Calculated properties

| crystal | symmetry | theory | result |
|---|---|---|---|
| Bi15InNb16O64 | P1 | r2SCAN | mass per unit volume 7.33 g/cc; ΔE vs. competing phases 14 meV/atom; cohesion energy 5.65 eV atom⁻¹ |
| MgCd2ZnTe4 | I-4 | r2SCANh | calculated bandgap energy 2.23 eV |